WC+SOC run on TaRuCuPt in No. 47 finished: density of states N(E) averaged over approximately EF ± 0.2 eV = 0.199 states/eV per atom, Fermi-surface average of vF = 4.771 10⁵ m/s
r2SCAN meta-GGA run on beta′-CuZn, biaxial ε∥ = +1.5%, (111) plane finished: density of states N(E) averaged over approximately EF ± 0.2 eV = 0.238 states/eV per atom, Fermi-surface average of vF = 13.43 10⁵ m/s, strain energy Es = 4.126 meV per atom, average of the two in-plane principal stresses (tension taken as positive) = 3.871 GPa
r²SCAN+rVV10+SOC run on Ni3Ga in No. 139, +1.5% axial strain along [110] at fixed cross-section (remark: doubtful: the average over energy may be far from the value at the Fermi level itself, and can even change the other way) finished: density of states N(E) averaged over approximately EF ± 0.2 eV = 1.317 states/eV per atom
OFR2 run on CaPtGa6 in No. 123, biaxial ε∥ = +0.5%, (001) plane finished: density of states N(E) averaged over approximately EF ± 0.2 eV = 0.276 states/eV per atom
HSE03 run on V5RuGe2 in No. 115, -2.4% axial strain along [100] at fixed cross-section finished: density of states N(E) averaged over approximately EF ± 0.2 eV = 0.408 states/eV per atom, strain energy Es = 10.15 meV per atom, σ (uniaxial, tension positive) = -10.82 GPa
rSCAN run on La3AgN3 in No. 123 finished: density of states N(E) averaged over approximately EF ± 0.2 eV = 0.304 states/eV per atom
DFT (PBEsol) run on Fr2Ni2Br3Cl3 in No. 166 finished: density of states N(E) averaged over approximately EF ± 0.2 eV = 0.430 states/eV per atom, spin polarization P close to the Fermi level = -27.29 %, maximum site-projected spin moment = 0.282 Bohr magnetons
MS0 run on MgHfCu4 in F-43m finished: density of states N(E) averaged over approximately EF ± 0.2 eV = 0.332 states/eV per atom
DFT-LDA run on CdHg2Te3 in No. 22 finished: density of states N(E) averaged over approximately EF ± 0.2 eV = 0.389 states/eV per atom
r²SCAN+rVV10 run on Nb3Co in No. 123 finished: density of states N(E) averaged over approximately EF ± 0.2 eV = 0.707 states/eV per atom, Fermi-surface average of vF = 4.967 10⁵ m/s, spin polarization P close to the Fermi level = 24.07 %, maximum site-projected spin moment = 1.571 Bohr magnetons
WC run on LiNbPt2 in P4/mmm finished: density of states N(E) averaged over approximately EF ± 0.2 eV = 0.588 states/eV per atom, Fermi-surface average of vF = 5.761 10⁵ m/s
PBEsol+SOC run on Mg4Rh2CoAu in No. 166 finished: density of states N(E) averaged over approximately EF ± 0.2 eV = 0.646 states/eV per atom, maximum site-projected spin moment = 0.822 Bohr magnetons, largest orbital moment magnitude on any atom = 0.103 Bohr magnetons